Q: What does HISS give for the MoCoGa(110) surface in F4̄3m (7.9 Å thick) (remark: doubtful: it includes the strain energy of another functional's geometry)?
A: The surface energy is 2.91 J/m2.